First-principles data

HSE06 on r2SCAN geometries run on non-crystalline InGaZnO4, O atom (bonded to 1 In, 2 Ga and 1 Zn; 2.65 Å from the defect) at an O vacancy (charge 0; the missing O was bonded to 3 In and 1 Zn; nearest metals Zn at 1.6 Å, In at 2.0 Å, In at 2.3 Å, In at 2.5 Å and Zn at 3.0 Å) (remark: such values missed their lab check; a learned potential made the glass; the sign means little, as η is near 1) finished: ¹⁷O NMR quadrupolar coupling parameter C_Q = -1.15 MHz